hybrid DFT (HSE06) run on Pd13In3 [Amm2, #38] finished: D(E) averaged from about 0.4 eV below to about 0.4 eV above EF = 0.469 states/eV per atom
mBEEF run on Ca5Ir3O12 [P-62m, #189], Pb(Ca) defect (6-fold site), 1 out of 10 finished: D(E) averaged from about 0.4 eV below to about 0.4 eV above EF = 0.462 states/eV per atom
vdW-DF3-opt1 run on Sr2PtAuN [P4/mmm] finished: D(E) averaged from about 0.4 eV below to about 0.4 eV above EF = 0.449 states/eV per atom
WC run on CoNi2Si3 [P21/m] finished: D(E) averaged from about 0.4 eV below to about 0.4 eV above EF = 0.269 states/eV per atom